## TiCl4 adsorbed on the clean GaAs(110) surface, undissociated, 0.74 molecules/nm²
RPA+rSE@PBEsol//r2SCAN+rVV10 results
remark: not checked against measurements
E_ad (negative values indicate attraction to the surface): -1.34 eV

## Hf(NMe2)4 adsorbed on hydroxylated monoclinic HfO2(001), with 7.6 bridging OH per nm², coverage 0.95 per nm², intact
RPA+rSE@PBEsol//r2SCAN+rVV10 results
remark: not checked against measurements; at best metastable, as a reacted form is lower in r2SCAN+rVV10
E_ad (negative values indicate attraction to the surface): -2.72 eV

## O(ads) on amorphous SiO2, OH coverage 4.1 groups/nm², θ = 0.69 nm⁻²
RPA@PBEsol//r2SCAN+rVV10 results
remark: not checked against measurements; distant slab atoms move, so it may depend on the cell's size; one small patch, and a learned potential made the glass; the surface is metastable, as it has a lower form; a bond of the surface opens
E_ad (negative values indicate attraction to the surface): -1.50 eV

## Me3SiNMe2/Ru(0001) (clean surface), undissociated, 0.99 molecules/nm²
r2SCAN+rVV10 results
remark: this method missed its lab check
E_ad (negative values indicate attraction to the surface): -1.45 eV

## NF3 adsorbed on the clean AlN(10-10) surface, undissociated, 1.08 molecules/nm²
rev-vdW-DF2//r2SCAN+rVV10 results
remark: not checked against measurements; at best metastable, as a reacted form is lower in r2SCAN+rVV10
E_ad (negative values indicate attraction to the surface): -0.38 eV

## SiBr4 adsorbed on fluorinated α-Al2O3(0001), with 15.3 bridging F per nm², coverage 0.73 per nm², intact
rev-vdW-DF2//r2SCAN+rVV10 results
remark: not checked against measurements
E_ad (negative values indicate attraction to the surface): -0.32 eV

## atomic N adsorbed on Si0.5Ge0.5(100)-(2×1), with one Cl on each dimer atom, θ = 0.82 nm⁻²
ωB97M-V//r2SCAN+rVV10 results
remark: not checked against measurements; one random arrangement of the alloy; a bond of the surface opens
E_ad (negative values indicate attraction to the surface): -4.56 eV
energy of adsorption from half an isolated N2 molecule: 0.45 eV

## HF on Mo(110) with 6.2 preadsorbed O atoms per nm², lateral cell area: 1.12 nm²
optB88-vdW//rev-vdW-DF2 results
remark: the same calculation in rev-vdW-DF2 missed its lab check on clean surfaces
adsorption energy, with more negative values meaning stronger binding: -0.47 eV
change in adsorption energy relative to the clean surface (positive = weaker binding): -0.15 eV

## H2S adsorbed on TiN(111), with a full layer of NH in the places of the next N, coverage 1.08 per nm², intact
rev-vdW-DF2 results
remark: not checked against measurements; an idealized termination
E_ad (negative values indicate attraction to the surface): -0.22 eV

## MeOH adsorbed on bare rutile SnO2(110), undissociated, 0.78 molecules/nm²
HSE06-D3//r2SCAN+rVV10 results
remark: depends on the slab's thickness
E_ad (negative values indicate attraction to the surface): -1.81 eV

## trisilylamine adsorbed on Si(111), with one CH3 on each top Si atom, undissociated, 0.87 molecules/nm²
rev-vdW-DF2//r2SCAN+rVV10 results
remark: not checked against measurements
E_ad (negative values indicate attraction to the surface): -0.37 eV

## HCOOH adsorbed on (111)-oriented rhodium after prior adsorption of 1.9 C₅H₅ groups per nm², lateral cell area: 1.57 nm²
RPBE//rev-vdW-DF2 results
remark: the same calculation in rev-vdW-DF2 missed its lab check on clean surfaces; an adsorbed state may be short-lived
adsorption energy, with more negative values meaning stronger binding: 0.07 eV

## atomic F adsorbed on hydroxylated tetragonal SrTiO3(001), SrO-ended, with 3.3 OH that bridge two Sr and 3.3 lattice OH per nm², θ = 0.83 nm⁻²
ωB97M-V//r2SCAN+rVV10 results
remark: not checked against measurements; the real surface's reconstruction is left out; the surface is metastable, as it has a lower form; a bond of the surface opens
E_ad (negative values indicate attraction to the surface): -2.58 eV
energy of adsorption from half an isolated F2 molecule: -1.76 eV

## Hf(NMe2)4 adsorbed on bare β-Ga2O3(010), undissociated, 0.73 molecules/nm²
HSE06-D3//r2SCAN+rVV10 results
remark: not checked against measurements; partly dissociated, with a bond stretched by over 18%; the surface is metastable, as it has a lower form; a bond of the surface opens
E_ad (negative values indicate attraction to the surface): -5.57 eV

## HiPr-amd adsorbed on Al-terminated θ-CuAl2(001), HiPr-amd: N,N'-diisopropylacetamidine
RPBE//rev-vdW-DF2 results
remark: the same calculation in rev-vdW-DF2 missed its lab check
adsorption energy, with more negative values meaning stronger binding: -0.01 eV
formation energy w.r.t. CH4(g) + NH3(g) + H2(g): 8.24 eV

## atomic O adsorbed on Ge(110), with one H on each top Ge atom, θ = 0.74 nm⁻²
rev-vdW-DF2//r2SCAN+rVV10 results
remark: not checked against measurements; at best metastable, as a reacted form is lower in r2SCAN+rVV10; a bond of the surface opens
E_ad (negative values indicate attraction to the surface): -5.02 eV
energy of adsorption from half an isolated O2 molecule: -1.94 eV

## Hf(NMe2)4 adsorbed on W(110), with half a layer of O in threefold hollows (2×1), coverage 0.88 per nm², intact
vdW-DF2 results
remark: not checked against measurements; partly dissociated, with a bond stretched by over 18%; at best metastable, as a reacted form is lower in r2SCAN+rVV10
E_ad (negative values indicate attraction to the surface): -1.76 eV

## iPrOH adsorbed on a free monolayer of WSe2, coverage 0.66 per nm², intact
rev-vdW-DF2//r2SCAN+rVV10 results
remark: not checked against measurements
E_ad (negative values indicate attraction to the surface): -0.30 eV

## RuCl3* on mixed Ru/Si-terminated RuSi(110) (CsCl structure)
r2SCAN+rVV10//rev-vdW-DF2 results
remark: the same calculation in rev-vdW-DF2 missed its lab check
adsorption energy, with more negative values meaning stronger binding: -4.23 eV
formation energy referenced to solid Ru and gas-phase HCl and H2: -1.88 eV

## CH3OH/TaSi2(10-12) (Si-terminated)
optB88-vdW//rev-vdW-DF2 results
remark: the same calculation in rev-vdW-DF2 missed its lab check
adsorption energy, with more negative values meaning stronger binding: -0.62 eV
formation energy w.r.t. CH4(g) + H2O(g) + H2(g): 0.53 eV

## H2O adsorbed on bare Ir(111), coverage 0.98 per nm², intact
RPA@PBEsol//r2SCAN+rVV10 results
remark: this method missed its lab check
E_ad (negative values indicate attraction to the surface): -0.37 eV

## NMe3 adsorbed on bare CoSi2(111), ending in a Si-Co-Si trilayer, undissociated, 0.91 molecules/nm²
vdW-DF2 results
remark: not checked against measurements
E_ad (negative values indicate attraction to the surface): -0.79 eV

## cyclo[C(CH2)CHCHCHCH]* on Si-terminated PtSi(011) (lattice axes b < a < c)
rev-vdW-DF2 results
remark: this method missed its lab check
adsorption energy, with more negative values meaning stronger binding: -2.81 eV
E_f (vs. CH4(g), H2(g)): 5.03 eV

## WF6 on clean Ta-terminated θ-TaN(0001), undissociated, 1.12 molecules/nm²
vdW-DF2 results
remark: the same calculation in r2SCAN+rVV10 missed its lab check; the surface is metastable, as it has a lower form; at best metastable, as a reacted form is lower in r2SCAN+rVV10
E_ad (negative values indicate attraction to the surface): -2.36 eV